Calculated properties

Q: What does rev-vdW-DF2 give for a substitutional arsenic impurity at the tellurium site (As_Te) (site 2 of 2) in ZrTe2 (zirconium(IV) telluride) in P6_3mc, hexagonal (on 1 of 16 sublattice sites) (remark: doubtful: the average over energy may be far from the value at the Fermi level itself, and can even change the other way)?
A: The N(E) within ~0.4 eV of EF is 0.325 states/eV per atom.